Simulation summary

Crystal, Space group, Functional, Result
Cu2PbPAs, "P4mm, No. 99", GGA-PBEsol, volume 20 Å³ per atom
Ba3ZrTi2O9, Pmm2, HSE06 hybrid DFT, computed band gap 3.6 eV